Simulation summary

| crystal | case | functional | remark | ΔE vs. Pca2_1 [meV per formula unit] |
|---|---|---|---|---|
| antipolar orthorhombic Hf0.5Zr0.5O2 (Pbca) with 6.25 cat.% La, 3.12 cat.% Ge and charge-compensating oxygen vacancies (1.56% of O sites) | stress-free, one quasi-random Zr15Hf14La2GeO63 cell | r2SCAN+rVV10 | not checked against measurements | -13.1 |